Simulation summary

At the HISS level, a Hf-for-Mg substitution (Hf_Mg) in cubic magnesium oxide (space group Fm3̄m, No. 225) (total magnetization (μB): 1 for q = +1, 2 for q = 0) (remark: this method missed its lab check) shows a trap level Et − Ev (+/0) of 7.11 eV and a trap depth Ec − Et (+/0) of 0.70 eV. According to HISS, a defect pair of substitutional Sn and substitutional Au (Sn_Si–Au_Si) in c-silicon (total magnetization (μB): 2 for q = +1, 1 for q = 0) (remark: the spin is unsure; this method missed its lab check) has a trap level Et − Ev (+/0) of 0.46 eV and a trap depth Ec − Et (+/0) of 0.96 eV. According to HSE06, a defect pair of a Ti-for-Hf substitution and an Al-for-Hf substitution (Ti_Hf–Al_Hf) in polar orthorhombic hafnium oxide (space group Pca2₁, No. 29) (lowest formation energy configuration for each q) (remark: the pair may not be bound; its two charges lie on unlike sites or axes; not checked against measurements) has a trap level Et − Ev (-/2-) of 4.01 eV, a pressure derivative of the (-1/-2) level position above the valence-band maximum of 26 meV/GPa and a pressure derivative of the (-1/-2) level depth below the conduction-band minimum of -17 meV/GPa. According to r2SCAN with HSE06 band edges, W at an interstitial site (Wᵢ) in HZO (space group P1̄, No. 2) (ordered phase of the alloy) (remark: a lower state may be missing; spin-orbit coupling matters here, and is left out; less sure for a partly filled d or f shell; the host's gap may be too narrow) has a trap level Et − Ev (0/2-) of 4.80 eV and a trap depth Ec − Et (0/2-) of 0.58 eV. According to G0W0 from r2SCAN + r2SCAN+rVV10 relaxation energies, an Au-for-W substitution (Au_W) in 2H-tungsten disulfide (remark: spin-orbit coupling matters here, and is left out; less sure for a partly filled d or f shell; not converged with the cell's size; not checked against measurements) has a trap level Et − Ev (+/0) of 0.12 eV. According to HSE06, Sn on Ga's site next to a vacancy of Ga in wurtzite GaN (space group P63mc) (in its lowest form at each charge) (remark: not checked against measurements) has a trap level Et − Ev (-/2-) of 1.97 eV, a pressure derivative of the (-1/-2) level position above the valence-band maximum of 4 meV/GPa and a pressure derivative of the (-1/-2) level depth below the conduction-band minimum of 34 meV/GPa. At the r2SCAN+rVV10 on r2SCAN geometries level, Mn_i in amorphous Si₃N₄ (average of the lowest-energy sites of the cells) (remark: not checked against measurements; a learned potential made the glass; the guest binds to a flaw of the glass in some cells) shows a trap level Et − Ev (2+/+) of 1.37 eV and a trap level Et − Ev (+/0) of 1.44 eV. At the HSE06 level, a defect pair of H at an interstitial site and a C interstitial (Hᵢ–Cᵢ) in 4H-silicon carbide (total magnetic moment 1 μB for q = 0 and 0 μB for q = -1, metastable configuration at q = -1) shows a trap level Et − Ev (0/-) of 2.70 eV and a trap depth Ec − Et (0/-) of 0.44 eV. At the HSE06 level, an Ag-for-Ga substitution (Ag_Ga) in zinc-blende gallium antimonide (remark: an unsure finite-size correction; spin-orbit coupling matters here, and is left out; may be too deep; less sure for a partly filled d or f shell) shows a trap level Et − Ev (0/-) of 0.19 eV, a trap depth Ec − Et (0/-) of 0.69 eV, a trap level Et − Ev (-/2-) of 0.43 eV and a trap depth Ec − Et (-/2-) of 0.45 eV. According to r2SCAN with HSE06 band edges, a Br-for-O substitution (Br_O) in cubic scandium oxide (space group Ia3̄, No. 206) (remark: an unsure finite-size correction; the carriers may be the host's own; a charge may not be stable; the host's gap may be too narrow; this method missed its lab check) has a trap level Et − Ev (5+/2+) of 0.36 eV and a trap depth Ec − Et (5+/2+) of 5.33 eV. According to HSE06, Ni on Al's site in CuAu-ordered GaAlAs2 (space group P-4m2) (an ordered alloy) (remark: less sure for a partly filled d or f shell; this method missed its lab check) has a trap level Et − Ev (0/-) of 0.37 eV and a trap depth Ec − Et (0/-) of 1.47 eV. According to HSE06, a Li-for-Zr substitution (Li_Zr) in rhombohedral PZT 50/50 (space group R3m, No. 160) (remark: the host's gap is unsure) has a trap level Et − Ev (+/0) of 0.41 eV, a trap depth Ec − Et (+/0) of 3.51 eV, a trap level Et − Ev (0/3-) of 0.79 eV and a trap depth Ec − Et (0/3-) of 3.13 eV. According to HSE06, interstitial O in a non-crystalline In-Ga-Zn mixed oxide (In:Ga:Zn = 10:1:1 by moles of metal) (at the position where it settles into a peroxide moiety at charge 0, one O bridging In atoms at 2.17 and 2.21 Å, the other bridging In atoms at 2.16 and 2.24 Å) (remark: a learned potential made the glass; not checked against measurements, and a related check on crystals missed; one site in one model; includes a lasting rearrangement of the glass) has a trap level Et − Ev (0/2-) of 1.79 eV. At the DD-r2SCAN level, a Li-for-Al substitution (Li_Al) in wurtzite aluminum nitride (space group P6₃mc, No. 186) (total magnetization (μB): 2 for q = 0, 1 for q = -1) shows a trap level Et − Ev (0/-) of 1.63 eV and a trap depth Ec − Et (0/-) of 5.02 eV. At the DD-r2SCAN level, Pb on Zn's site in zinc-blende ZnSe (space group F-43m) (net spin 0 μB at charge +2 and 1 μB at charge +1) shows a trap level Et − Ev (2+/+) of 0.52 eV and a trap depth Ec − Et (2+/+) of 2.29 eV. At the DD-r2SCAN level, a P-for-O substitution (P_O) in monoclinic gallium oxide (on O bonded to 3 Ga at 1.91 Å on average, magnetization 0 μB per cell at charge +3 and 1 μB per cell at charge +2, not the lowest-energy form at charge +3) (remark: it has rearranged away from the named sites; one charge is never the lowest (negative U)) shows a trap level Et − Ev (3+/2+) of 3.46 eV and a trap depth Ec − Et (3+/2+) of 2.08 eV.